Formula, Theory, Remark, d_Ti–N of the adsorbed species [Å], d_N–H of the adsorbed species [Å]
N/Ti-terminated TiN(100) with adsorbed Ti(HBr)(NH₂)Br₃, rev-vdW-DF2, "a bond is so stretched that an adsorbate may be little more than its pieces; some starts fell apart, so it may be short-lived", 2.07, 1.02